Formula & Theory & Remark & Minimum energy thermochemically required for the reaction at 0 K [eV] \\
\hline
the gas-phase dissociative ionization e⁻ + Sb(NMe2) → Sb⁺ + NMe2 + 2 e⁻ & ωB97M-V//ωB97X-D3(BJ) & not checked against measurements; a ground state's spin is unsure; an atom's spin-orbit lowering may be too small & 10.46 \\